Calculated properties

Within PET-OMat-S (machine-learned potential), Sn2Co4ScGe4 [#121] is found to have a VRH shear modulus G of 54.78 GPa, a Young's modulus E in the Hill approximation of 143.0 GPa, an elastic stiffness constant C11 of 228.2 GPa, an elastic stiffness constant C12 of 49.73 GPa, an elastic stiffness constant C13 of 83.90 GPa and an elastic stiffness constant C33 of 207.5 GPa. A neutral Sr vacancy (site 1 of 2) in Sr3ZrFe2O9 [P-3m1] (45-atom cell) was studied in r2SCAN (remark: doubtful), where its spin polarization near the Fermi level equals 53.13 %. V(S)^× (site 1 of 4) in Sn3HfS4Se4 [#156] (36 atoms per supercell) was studied in r2SCAN+D3(BJ), where its average outward displacement of the defect's nearest neighbors equals 0.338 Å and its maximum atomic displacement in the host lattice equals 0.361 Å. Within AM05, Mg2SbAsTe4Br2 [#8] is found to have a directional harmonic mean hole mass ⟨1/mh*⟩⁻¹ of 0.527 m₀ and an E_mix (ref. MgSbTe2Br and MgAsTe2Br, both C2/m) of 1.866 meV/atom.